DFT results

| Formula | Space group | System | Method | Result |
|---|---|---|---|---|
| NbAl2 | P2/m | - | r²SCAN | near-Fermi-level density of states (DOS, window half-width ≈ 0.2 eV) 0.456 states/eV per atom; orientationally averaged unscreened plasma frequency 4.500 eV; ρ0λ averaged over transport directions 13.94 10⁻¹⁶ Ω m² |
| rhombohedral Ge₃C | R3m | - | optB86b-vdW | near-Fermi-level density of states (DOS, window half-width ≈ 0.2 eV) 0.137 states/eV per atom |
| tetragonal HfNiGa | I4mm | - | optPBE-vdW | near-Fermi-level density of states (DOS, window half-width ≈ 0.2 eV) 0.789 states/eV per atom; average Fermi velocity 3.652 10⁵ m/s; orientationally averaged unscreened plasma frequency 4.654 eV; basal-plane Drude plasma energy ħω_p 4.776 eV; ħω_p,c 4.401 eV; ρ0λ averaged over transport directions 9.381 10⁻¹⁶ Ω m² |
| monoclinic TaCoRh | C2/m | - | optB86b-vdW | near-Fermi-level density of states (DOS, window half-width ≈ 0.2 eV) 0.761 states/eV per atom |
| tetragonal MgScV₂N | P4/mmm | - | r²SCAN+SOC | near-Fermi-level density of states (DOS, window half-width ≈ 0.2 eV) 0.781 states/eV per atom |
| cubic SrMg₂Y | Fm-3m | - | WC | near-Fermi-level density of states (DOS, window half-width ≈ 0.2 eV) 1.063 states/eV per atom; average Fermi velocity 3.111 10⁵ m/s |
| trigonal ordered HfS₀.₅SeTe₀.₅ | P3m1 | fixed Ge₂SSe₂Te cell | HSE12s | near-Fermi-level density of states (DOS, window half-width ≈ 0.2 eV) 0.183 states/eV per atom |
| MgIrZn2 | I-4m2 | - | r²SCAN+SOC | near-Fermi-level density of states (DOS, window half-width ≈ 0.2 eV) 0.350 states/eV per atom; average Fermi velocity 6.286 10⁵ m/s |
| tetragonal IrNiGe | P4/nmm | - | PBEsol | near-Fermi-level density of states (DOS, window half-width ≈ 0.2 eV) 0.904 states/eV per atom; shear modulus (VRH average) 32.31 GPa; E_Hill 92.71 GPa; elastic constant C11 277.5 GPa; elastic constant C12 203.5 GPa; elastic constant C13 202.1 GPa |
| tetragonal LuMo₅ | P4/mmm | under uniaxial strain of +1% in the [100] direction, other dimensions fixed | PBEsol | near-Fermi-level density of states (DOS, window half-width ≈ 0.2 eV) 0.751 states/eV per atom; ΔE vs. the undeformed cell 1.837 meV atom⁻¹; tension-positive uniaxial stress 3.540 GPa |
| hexagonal Rh | P6₃/mmc | (0001) plane strained biaxially by +2%, remaining dimensions unchanged | LDA | near-Fermi-level density of states (DOS, window half-width ≈ 0.2 eV) 1.523 states/eV per atom; average Fermi velocity 4.013 10⁵ m/s; ΔE vs. the undeformed cell 23.25 meV atom⁻¹; average in-plane normal stress (+ tensile, − compressive) 12.97 GPa |
| tetragonal PdNiGe | P4/nmm | - | LDA | near-Fermi-level density of states (DOS, window half-width ≈ 0.2 eV) 0.158 states/eV per atom |